Simulation summary

a 3-atom Sn cluster on TiN(111), with a full layer of NH in the places of the next N, lowest form found, unreacted with the surface by GGA-PBEsol (remark: the same calculation in r2SCAN+rVV10 missed its lab check; includes a change of depth between the clusters; an idealized termination) => E_detach (one atom to an isolated adatom) -1.01 eV
Cu4 supported on H-capped Si(110), with a single H atom per top-layer Si atom, lowest total energy among the structures sampled, no cluster-surface reaction by r2SCAN+rVV10 (remark: this method missed its lab check; includes a change of depth between the clusters; rests on an intact structure that is metastable against reacting with the surface) => E_detach (one atom to an isolated adatom) 1.57 eV, E_2 + E_2 − E_N (adsorbed clusters, N the total number of atoms) 1.70 eV
a 5-atom Mo cluster on bare monoclinic WO3(001), lowest form found, unreacted with the surface by rev-vdW-DF2 (remark: the same calculation in r2SCAN+rVV10 missed its lab check; an atom lies within the surface; may include a change of the surface itself; includes the cost of raising sunken adatoms to the surface; rests on an intact structure that is metastable against reacting with the surface) => E_detach (one atom to an isolated adatom) -0.05 eV
a 3-atom Zn cluster on bare ZrN(100), lowest form found, unreacted with the surface by RPBE (remark: the same calculation in r2SCAN+rVV10 missed its lab check; the program warned about an electronic state) => E_detach (one atom to an isolated adatom) 0.32 eV